Crystal & Symmetry & Theory & Remark & Result \\
\hline
Au$_{2}$ZnBi & P2$_{1}$/m & r2SCAN & - & C$_{44}$ 28.9 GPa; C$_{55}$ 17.5 GPa; C$_{66}$ 26.6 GPa; C$_{15}$ 14.2 GPa; C$_{25}$ 5.0 GPa; C$_{35}$ 0.3 GPa \\
Pt2TiAl & Pmmn & r2SCAN & - & C$_{11}$ 309 GPa; C$_{12}$ 101 GPa; C$_{13}$ 194 GPa; C$_{22}$ 430 GPa; C$_{23}$ 121 GPa; C$_{33}$ 314 GPa \\
V$_{4}$O$_{7}$F$_{5}$ & P1 & r2SCAN+U & - & C$_{44}$ 53.7 GPa; C$_{55}$ 58.2 GPa; C$_{66}$ 35.5 GPa; C$_{14}$ 22.8 GPa; C$_{15}$ 2.8 GPa; C$_{16}$ -3.3 GPa \\
SmRu4Sn6 & I-42m & r2SCAN & - & C$_{11}$ 217 GPa; C$_{12}$ 78.7 GPa; C$_{13}$ 88.6 GPa; C$_{33}$ 227 GPa; C$_{44}$ 66.0 GPa; C$_{66}$ 52.8 GPa \\
sodalite-type Mg$_{4}$P$_{6}$N$_{12}$S & - & r2SCAN & - & C$_{11}$ 231 GPa; C$_{12}$ 114 GPa; C$_{44}$ 94.9 GPa \\
La6GeAs2Te3 & C2/m & r2SCAN+rVV10 & - & C$_{46}$ -9.9 GPa \\
SrY$_{2}$S$_{4}$ & Pnma & r2SCAN & - & C$_{44}$ 41.2 GPa; C$_{55}$ 26.5 GPa; C$_{66}$ 31.2 GPa \\
V$_{2}$O$_{3}$F$_{3}$ & Cm & r2SCAN+U+rVV10 & - & C$_{44}$ 15.0 GPa; C$_{55}$ 96.7 GPa; C$_{66}$ 15.8 GPa; C$_{15}$ -20.1 GPa; C$_{25}$ 2.3 GPa; C$_{35}$ -6.4 GPa \\
Ba$_{2}$Sn$_{2}$Bi$_{2}$As & C2/m & r2SCAN+rVV10 & elastically unstable & C$_{44}$ 8.5 GPa; C$_{55}$ 7.9 GPa; C$_{66}$ 2.5 GPa; C$_{15}$ 8.5 GPa; C$_{25}$ -0.4 GPa; C$_{35}$ 7.2 GPa \\
CaNi(SO$_{4}$)$_{2}$ & C2/m & r2SCAN+U & - & C$_{46}$ -4.6 GPa \\
YRh$_{4}$Ga$_{6}$ & P$\bar{6}$m2 & r2SCAN & - & C$_{11}$ 190 GPa; C$_{12}$ 125 GPa; C$_{13}$ 129 GPa; C$_{33}$ 185 GPa; C$_{44}$ 42.2 GPa \\
C14H16N6NiO4S2 & P-1 & r2SCAN+rVV10 & - & C$_{24}$ -1.4 GPa; C$_{25}$ 2.1 GPa; C$_{26}$ -1.2 GPa; C$_{34}$ 5.2 GPa; C$_{35}$ -0.9 GPa; C$_{36}$ 2.6 GPa \\
LaCu$_{4}$As$_{2}$ & P4$_{2}$/mnm & r2SCAN & - & C$_{11}$ 128 GPa; C$_{12}$ 111 GPa; C$_{13}$ 70.7 GPa; C$_{33}$ 179 GPa; C$_{44}$ 34.2 GPa; C$_{66}$ 55.8 GPa \\
MgSb & Pbca & r2SCAN+rVV10 & - & C$_{11}$ 95.6 GPa; C$_{12}$ 27.1 GPa; C$_{13}$ 19.5 GPa; C$_{22}$ 65.3 GPa; C$_{23}$ 34.6 GPa; C$_{33}$ 88.3 GPa \\
BaIn & I4/mmm & r2SCAN & - & C$_{11}$ 49.1 GPa; C$_{12}$ 9.1 GPa; C$_{13}$ 18.4 GPa; C$_{33}$ 43.4 GPa; C$_{44}$ 13.3 GPa; C$_{66}$ 11.4 GPa \\
C$_{6}$H$_{18}$FeHgN$_{4}$S$_{5}$Sb$_{2}$ & P$\bar{1}$ & r2SCAN+rVV10 & - & C$_{11}$ 39.6 GPa; C$_{12}$ 11.6 GPa; C$_{13}$ 7.3 GPa; C$_{22}$ 32.5 GPa; C$_{23}$ 12.6 GPa; C$_{33}$ 31.7 GPa \\
PdN$_{2}$Se & Cmcm & r2SCAN+rVV10 & elastically unstable & C$_{11}$ 38.7 GPa; C$_{12}$ 3.0 GPa; C$_{13}$ 13.5 GPa; C$_{22}$ 6.7 GPa; C$_{23}$ 7.9 GPa; C$_{33}$ 53.3 GPa \\
Y$_{3}$AuGe$_{3}$ & C2/m & r2SCAN & - & C$_{46}$ 2.6 GPa \\
WNi$_{9}$Ga$_{2}$ & P4/mmm & r2SCAN & - & C$_{11}$ 316 GPa; C$_{12}$ 177 GPa; C$_{13}$ 181 GPa; C$_{33}$ 296 GPa; C$_{44}$ 139 GPa; C$_{66}$ 139 GPa \\
Cu$_{2}$CdGeTe$_{2}$Se$_{2}$ & C2 & r2SCAN+rVV10 & - & C$_{46}$ -0.4 GPa \\
KLiPO$_{3}$F·H$_{2}$O & P2$_{1}$/c & r2SCAN & - & C$_{11}$ 55.4 GPa; C$_{12}$ 21.3 GPa; C$_{13}$ 19.2 GPa; C$_{22}$ 52.1 GPa; C$_{23}$ 25.5 GPa; C$_{33}$ 67.9 GPa \\
Fe(BF4)3 & P63/m & r2SCAN+U+rVV10 & - & C$_{11}$ 23.4 GPa; C$_{12}$ 11.8 GPa; C$_{13}$ 27.4 GPa; C$_{33}$ 162 GPa; C$_{44}$ 26.6 GPa \\
ScMnFe & Imma & r2SCAN & - & C$_{11}$ 121 GPa; C$_{12}$ 37.7 GPa; C$_{13}$ 44.7 GPa; C$_{22}$ 186 GPa; C$_{23}$ 39.6 GPa; C$_{33}$ 130 GPa \\
Ba$_{2}$Fe$_{2}$Si$_{2}$C & C2/m & r2SCAN & - & C$_{44}$ 20.8 GPa; C$_{55}$ 28.6 GPa; C$_{66}$ 32.0 GPa; C$_{15}$ -10.4 GPa; C$_{25}$ 5.2 GPa; C$_{35}$ -9.3 GPa \\